When the recoil ejection of OH from the surface of initially bare amorphous HfO2, then with 0.8 HBr per nm² added (single trajectory, recoil energy 8.44 eV, whole OH group kicked along the outward surface normal, 2 O–Hf bonds to the surface, group's O atom 1.17 Å below the topmost atom, 1.19 nm² cell, 0 K) is calculated with r2SCAN molecular dynamics (remark: a learned potential made the glass), the restoring force on OH at 5.62 fs is 3.15 eV/Å, the restoring force on OH at 11.84 fs is 3.51 eV/Å, the restoring force on OH at 17.74 fs is 3.01 eV/Å, the restoring force on OH at 25.74 fs is 2.22 eV/Å, the restoring force on OH at 36.02 fs is 1.72 eV/Å and the restoring force on OH at 47.8 fs is 0.82 eV/Å. When an O atom (bonded to 2 In and 2 Ga; to 1 In and 2 Ga without the defect; 3.26 Å from the defect) at an O vacancy holding one H (charge -1; as H on metal; the missing O was bonded to 1 In, 1 Ga and 1 Zn; nearest metals In at 1.9 Å, Ga at 2.0 Å, Zn at 2.4 Å, In at 2.5 Å and Ga at 3.0 Å) in amorphous multicomponent oxide with In, Ga and Zn cations in a mole ratio of 3:2:1 is calculated with r²SCAN (remark: such values missed their lab check; a learned potential made the glass; it may ionize in a larger cell; metals trap two of the electrons, and in HSE06 such forms are almost never as stable as charge +1; includes a lasting rearrangement of the glass), the ¹⁷O quadrupole coupling constant (C_Q) is 2.32 MHz and the η (EFG) is 0.41. We ran PBEsol ΔSCF on r2SCAN+rVV10 geometries on a C atom (in C9H15Pt; bonded to 3 H and Pt; 5.7 Å above the adsorbate-free surface's top heavy atom) of the adsorbed product of the step Pt(MeCp)Me3 → C9H15Pt* + H* (Pt(MeCp)Me3 dissociates at a C-H bond of the ring's methyl) on clean (111) surface of platinum (surface concentration Γ = 0.94 nm⁻²) (remark: not checked against measurements; the program warned about the relaxation's electronic state; the product may have lower forms; a charge-transfer final state, so the main line may lie higher) and found that its C 1s binding energy plus the adsorbate-free surface's work function, minus the 1s binding energy of C bonded to 3 H and Pt in gas-phase Pt(MeCp)Me3 is 0.32 eV. We ran HISS on a nearest-neighbor B(Ga)–Fe(Ga) pair in GaN (μ_tot(q = 0) = 5 μB, μ_tot(q = -1) = 4 μB) (remark: such barriers missed their lab check, and real ones can be far lower) and found that its classical electron capture barrier at charge 0 from the configuration coordinate diagram is 0.29 eV, its Eb (Marcus), electron capture, q = 0 is 0.27 eV, its classical hole trapping barrier from configuration-coordinate potential energy curves, defect charge -1 before capture is 1.65 eV and its Marcus hole-capture barrier, q = -1 is 1.57 eV.